DFT results

When the As-As pair (AsN–AsN) in α-gallium nitride (charge +1, spin 1/2, about Cs symmetry, nucleus: Ga with 4 N at 1.93 to 1.95 Å, 5.05 Å from the atom with the most spin, mean of 2 alike) is calculated with HSE, the ⁶⁹Ga nuclear quadrupole coupling eQV_zz/h is -5.92 MHz, the EFG asymmetry parameter η is 0.50, the Voronoi spin population of the atom is 0.005 electrons, the PAW-sphere s spin population of the atom is 0.001 electrons, the p-orbital spin population in the atom's PAW sphere is 0.004 electrons and the Nd↑ − Nd↓ in the atom's PAW sphere is 0.002 electrons.